DFT results

Calculations on Pb2HgZnSe4 (Pmmm) with DFT-PBEsol yield a V/N of 25 Å^3/atom. With DFT-r2SCAN, we obtain for Ba5As3 (P63/mcm) (+4.5% biaxial strain in the (0001) plane) a length of lattice vector a of 9.937 Å, a cell length c of 7.385 Å, a density of 4.793 g/cm^3, a mean NN distance of 3.440 Å, a minimum distance from As to its nearest neighbors of 3.386 Å and a longest As bond length in the first coordination shell of 3.602 Å. With optB88-vdW, we obtain for SrCaInN (Cmcm) a density of states within about 0.2 eV of the Fermi energy of 0.310 states/eV per atom. With HSE06+D3, we obtain for In₅Ga₃Te₄Se₄ (P3m1) (-0.5% biaxial strain in the (0001) plane) a relative change in the (0001) interplanar spacing of 1.183 %. With DFT-HSE06, we obtain for Hf₃VS₂Se₆ (P3m1) a highest spin magnetic moment among all atomic sites of 1.773 μ_B. Calculations on L12 CrPd₃ (+1.6% biaxial strain in the (001) plane, other dimensions held) with DFT-PBEsol yield a magnetic moment of 0.0 μB/atom. With TM, we obtain for V5CuSi2 (P-4m2) (remark: doubtful: it includes the strain energy of another functional's geometry) a formation energy from the elements of -0.4 eV/atom. With r2SCAN+SOC, we obtain for TiCu₃ (Pm3̄m) a density of states within about 0.2 eV of the Fermi energy of 1.142 states/eV per atom, a highest spin magnetic moment among all atomic sites of 0.953 μ_B and a largest orbital moment magnitude on any atom of 0.004 μ_B. Calculations on K₂VBr₆ (Fm3̄m) (spins ferromagnetic) with mBEEF yield a magnetic moment of 0.1 μB/atom. With PET-OMAD-S (machine-learned potential), we obtain for Ta7Co (Pm-3) (+0.75% biaxial strain in the (001) plane) a strain energy E_s of 2.228 meV atom⁻¹ and an average of the two in-plane principal stresses (tension taken as positive) of 2.763 GPa. With r2SCAN+rVV10, we obtain for SnSi₆C₃ (R3m) a formation energy from the elements of 0.2 eV/atom. Calculations on MgIn₂HfO₆ (R3̄) (-1.5% uniaxial strain along [1-100]) with DFT-HSE06 yield a cell length c of 14.68 Å, a density of 7.138 g/cm^3, a mean NN distance of 2.077 Å, a minimum distance from O to its nearest neighbors of 2.072 Å, a longest O bond length in the first coordination shell of 2.381 Å and a mean lateral strain ε_lat of 0.442 %.